Computed values

water-induced Si–O bond scission in aqueous Si(OSiH3)2F-OSiH3 (a molecular model of SiO2), associative mechanism, in pure water, 3 extra water molecules treated explicitly; r2SCAN-D4/SMD//B3LYP-D4 (remark: this method missed its lab check); ΔG‡ at 25 °C (maximum rise in G from the reactants or any prior minimum) 52.1 kJ mol⁻¹; log10 of the reaction rate per bond in 1/s from the Eyring equation for pure water at 25 °C 3.7
amorphous SiO2 surface with an OH density of 4.1 nm⁻², methoxo(methyl)bis(methylcyclopentadienyl)hafnium adsorbed on a full inhibitor layer of acetic acid (bound by AcOH + OH* → C2H3O2* + H2O; 3.4 per nm²), A = 1.45 nm², P = 10 Pa; transition-state theory on HSE06-D3(BJ)//r2SCAN+rVV10 (remark: not checked against measurements; one patch of a glass that a learned potential made; the slab has a lower form; with estimated vibrations); log10 θeq of the intact molecule at 250 °C, neglecting reactions -7.0
conversion of surface-bound Si2H6 to surface-bound SiH3SiH2 and one H adatom on Ru(0001) with acac preadsorbed at an areal density of 1.9 nm⁻², 1.59 nm² cell, acac: acetylacetonate; RPBE//rev-vdW-DF2 (remark: an adsorbate has partly split; an adsorbed state may be short-lived); reverse reaction barrier with respect to separately adsorbed products 0.26 eV
the second transition state in the aqueous cleavage of the Ge-O bond of GeCl3-OGeH3 (a cluster model of GeO2) by F⁻, 3 further explicit waters, etchant at 1 mol/L, associative path; at this point: Ge-O forms; B3LYP-D4/C-PCM; Ge–O(leaving group) distance 1.801 Å; magnitude of the unstable-mode frequency 74 cm^-1; incipient Ge–O bond length 3.045 Å; ∠(forming bond, bond to LG) 74 degrees
dissociative electron attachment to gas-phase C2F5Br yielding Br⁻ and C2F5, parent molecule: bromopentafluoroethane; r2SCAN-D4//ωB97X-D3(BJ) (remark: not checked against measurements); thermodynamic threshold energy at 0 K -0.49 eV
GaAs(110), with one OH on each top Ga and one H on each top As, etch step *Ga + *OH + HI(g) → *Ga-I + H2O(g) (HI turning OH into H2O), 1.35 nm² cell; transition-state theory on rev-vdW-DF2//r2SCAN+rVV10 (remark: not checked against measurements; a higher saddle may lie on the way; the saddle covers only a later part of the step; the surface is metastable, as it has a lower form); common logarithm of k in s⁻¹ from the starting state of the path, 25 °C 10.3; common logarithm of k in s⁻¹ from the starting state of the path, 250 °C 11.1; common logarithm of k in s⁻¹ from the starting state of the path, 600 °C 11.5
Si27C18O45H54 model of organosilicate glass (SiCOH) with a methyl-to-silicon ratio of 2:3, one H2O molecule, at the migration bottleneck of one glass model, centred 2.37 Å from the nearest atom before gas insertion, tightest contact 2.08 Å from guest H to host H; r2SCAN on r2SCAN+rVV10 geometries (remark: not checked against measurements; the glass is a bond-switching model; a lower path may be missing); percolation barrier for permeation through the glass, measured from the free gas -0.08 eV; diffusion barrier (highest point on the lowest-barrier path through the glass, relative to the lowest-energy site) 0.32 eV
gaseous GeHBr, name: bromogermylene; r2SCAN-D4//ωB97X-D3(BJ) (remark: not checked against measurements); adiabatic ionisation potential (AIP) 9.06 eV; E(neutral) − E(anion) with both at the neutral equilibrium geometry 1.35 eV; adiabatic electron affinity Eea 1.52 eV; vertical detachment energy (VDE) of the anion 1.64 eV
Rh_2 cluster on the clean MgO(100) surface, most favorable stacked or standing-up configuration; r2SCAN+rVV10; shortest Rh-Rh distance in the cluster 2.24 Å; shortest bond length to surface O 2.02 Å; qB(cluster) -0.23 e; μ_spin(cluster), Hirshfeld 3.9 Bohr magnetons; adhesion energy of the cluster to the support, without cluster relaxation energy (positive = attractive) 1.83 eV
ordinary-density a-SiO2 from a bond-switching model, with one extra Cu atom, ground-state site in each structural model, averaged over models; r2SCAN+rVV10 on r2SCAN geometries (remark: not checked against measurements; the glass is a bond-switching model); (2+/+) CTL above the VBM 0.50 eV; (+/−) CTL above the VBM 4.29 eV
gaseous Mo(PhEt)(CO)2⁻, doublet, anion of: dicarbonyl(ethylbenzene)molybdenum; ωB97X-D3(BJ); E_ZPE 4.721 eV
reaction Nb(cyclo[CCHCHCHCH])(Cp)* → Nb(Cp)* + cyclo[CCHCHCHCH]* on Si-terminated NbSi2(10-12); optB88-vdW//rev-vdW-DF2 (remark: this method puts whole depositions too far uphill; the surface itself rearranges); reaction energy E_rxn, non-interacting separate adsorbates -0.70 eV
bare (001) face of TiSi2 in the C54 structure (Strukturbericht notation), reaction MoO2Cl2 → MoO2Cl* + Cl* at a full inhibitor layer of 3-hexyne (bound by hexyne → C6H9* + H*; 2.6 per nm²), less one molecule per cell,, lateral cell area: 1.57 nm²; rev-vdW-DF2//r2SCAN+rVV10 (remark: not checked against measurements; its electronic state is in doubt; the slab has a lower form); ΔE‡ relative to the separated reactants -3.18 eV; Ea from the adsorbed state 1.22 eV; E(adsorbed products) − E(separated reactants) -3.44 eV
an N dangling bond (backed by three Al) with O in place of the N near the interface of Al2O3 on Al0.25Ga0.75N(0001), 1.3 Å into the Al0.25Ga0.75N from interface 2, the N face, (000-1), of Al0.25Ga0.75N against Al2O3; HSE (remark: one site in one model); spin-only total magnetic moment of the supercell, charge state 0 0.00 Bohr magnetons; length of the shortest bond formed by the O atom, with Al, charge state 0 1.847 Å; intrinsic atomic orbital (IAO) partial charge of O in charge state 0 -0.86 e
gas-phase dissociative electron attachment e⁻ + Rh(OMe)3 → Rh(OMe)2 + OCH3⁻; PBE0-D3(BJ)//ωB97X-D3(BJ) (remark: not checked against measurements); thermodynamic threshold energy at 0 K 0.72 eV
bare Si0.5Ge0.5(100), with buckled dimers (p(2×2)) versus amorphous SiO2 with 4.1 OH per nm², initial uptake of B2H6 with no inhibitor, precursor at 10 Pa; transition-state theory on HSE06-D3(BJ)//r2SCAN+rVV10 (no better than guessing on published processes) (remark: r2SCAN+rVV10 missed its lab check on sticking probabilities; first steps on ideal surfaces, not a film's selectivity; one patch of a glass that a learned potential made; the limits are for a further step that takes 1 s or no time; the slab has a lower form; this approach missed its lab check on selectivity; uptake on bare SiGe may be too low); lower bound on log10 of the ratio of the uptake rate on bare SiGe to that on SiO2 at 400 °C 2.2; lower bound on log10 of the ratio of the uptake rate on bare SiGe to that on SiO2 at 500 °C 0.3; lower bound on log10 of the ratio of the uptake rate on bare SiGe to that on SiO2 at 600 °C -1.1; upper limit of log10 uptake-rate selectivity for bare SiGe over SiO2 at 400 °C 6.3; upper limit of log10 uptake-rate selectivity for bare SiGe over SiO2 at 500 °C 5.4; upper limit of log10 uptake-rate selectivity for bare SiGe over SiO2 at 600 °C 4.8